DFT results

* Si-N bond breaking by H2O (aqueous, Si3N4 cluster model Si(NHSiH3)(OH)2-NHSiH3), 3 further explicit waters, in pure water, associative path: ωB97M-V/C-PCM//B3LYP-D4 (remark: this method missed its lab check; ωB97M-V's Si-N barriers are far below those from measured etch rates) Gibbs free energy barrier at 25 °C (largest rise from the reactants or any preceding minimum) 98.6 kJ mol⁻¹, log₁₀(k_TST/s⁻¹) per bond (pure H₂O, 25 °C) -4.5